1. SrO-terminated tetragonal SrTiO3(001), initially bare, with 0.8 O per nm² each replaced by 2 Cl, periodic surface cell, 1.21 nm² in area: RPBE//r²SCAN+rVV10 vacuum level shift relative to the unmodified surface, referenced to the electrostatic potential deep in the slab 1.56 eV
2. rutile GeO2 (P42/mnm), Os on Ge's site, charge 0, spin 1, about D2h symmetry, nucleus: Ge with 6 O at 1.88 to 1.91 Å, 3.44 Å from the atom with the most spin, mean of 4 alike: HSE06 (remark: the isotropic part lacks core polarization) a_iso(⁷³Ge) 1.28 MHz, ⁷³Ge axial hyperfine parameter b (defined by A∥ = a + 2b) -0.04 MHz
3. wurtzite ZnO co-doped with Li (4.17% of cation sites) and Sc (4.17% of cation sites), fully relaxed, single Zn44Li2Sc2O48 SQS: HSE06 on r²SCAN+rVV10 geometries (remark: this method missed its lab check) calculated band gap Eg (counting any defect levels) 2.69 eV
4. layered hexagonal (held flat) AlN with Y on 33.3% of the cation sites, clamped to the wurtzite phase's (0001) plane at -2% biaxial strain, one quasi-random Al32Y16N48 cell: r²SCAN+rVV10 ECN of Al 3.4, mean bond length of aluminum atoms 1.830 Å, ECN of Y 4.0, mean bond length of yttrium atoms 2.181 Å, ECN of N 2.8, mean bond length of nitrogen atoms 1.864 Å
5. reaction NiCp(NO)* → Ni(cyclo[CCHCHCHCH])(NO)* + H* on Ni/Si-terminated NiSi(111) precovered with 2.6 N(CH3)2 per nm², slab area 1.16 × 10⁻¹⁴ cm² per cell: optB88-vdW//rev-vdW-DF2 (remark: the same calculation in rev-vdW-DF2 missed its lab check on clean surfaces' barriers; the layer rearranges into a higher form than its reference, and a lower one may exist; an adsorbed state may be short-lived; a lower path may have been missed) transition-state energy relative to the adsorbed reactant 1.74 eV
6. Ta5N6 (P63/mcm), Co migration by the interstitial mechanism: PBEsol on r²SCAN geometries (remark: not checked against measurements; a lower path may be missing; may be a little too low, as the path may rely on the cell's periodic images) in-plane migration barrier, (001) plane 3.68 eV, upper limit on the migration energy for diffusion in all three dimensions 6.47 eV, formation energy of the highest transition state for Co migration, referenced to bulk Co 6.41 eV
7. the aqueous cleavage of the Al-O bond of AlF2(H2O)-OAl(OH)2(H2O) (a cluster model of Al2O3) by H2O2 (keeping its O-O bond), 3 further explicit waters, etchant at 1 mol/L, a path on which the metal first binds the new group: r²SCAN-D4/SMD//B3LYP-D4 (remark: this method missed its lab check; includes the metal's uptake of water; the metal may hold too few waters; forms with a further bridge, which can be much lower, were left out) Gibbs free energy change from the separated reactants to the product complex at 25 °C -15.9 kJ mol⁻¹
8. a single Ag adatom on diamond(111), with one H on each top C atom: PBEsol (remark: the same calculation in r2SCAN+rVV10 missed its lab check on metal adatoms) adatom adsorption energy E_ads (gas-phase atom as zero, negative if bound) -0.286 eV